Computed values

With MACE-MPA-0 (machine-learned potential), we obtain for PbAl₂MgO₆ in R3 a ΔE_f of -2.38 eV per atom.
With r²SCAN, we obtain for InSc₃S₆ in Cmc2₁ a ΔE_f of -1.74 eV per atom.
Calculations on CsFr₃BrCl₃ in Amm2 with HSE yield a ΔE_f of -1.98 eV per atom.
With HSE, we obtain for Cd₈Te₃Se₅ in Cm (remark: doubtful: it includes the strain energy of another functional's geometry) a ΔE_f of -0.57 eV per atom.
With r²SCAN, we obtain for Pt₂NiCu in P1̄ (remark: doubtful) a ΔE_f of -0.10 eV per atom.
With r²SCAN, we obtain for AlCuSiTe₄ in I4̄ a ΔE_f of -0.28 eV per atom.
With SCAN, we obtain for Sn₄AgPt₂ in R3̄m (remark: doubtful: it includes the strain energy of another functional's geometry) a ΔE_f of -0.43 eV per atom.
With SCAN+rVV10, we obtain for TaHfVO₆ in P4₂nm (remark: doubtful: it includes the strain energy of another functional's geometry) a ΔE_f of -3.30 eV per atom.